compound	system	method	remark	segregation energy E_seg (zero: solute substituting in bulk NiAl, negative: bound) [eV]
Ru replacing Al at the Σ7 (321) symmetric tilt boundary about [-111] in CsCl-type NiAl	substituting for Al 1.1 Å from the boundary plane, one solute atom per 0.92 nm²	r²SCAN	not checked against measurements	-0.35